Simulation summary

La4AsTe3 (R-3m) by DFT (r2SCAN) → formation energy -1.9 eV/atom
Al2OTe2 (Imm2) by hybrid DFT (HSE06) → mean atomic volume 29 Å^3/atom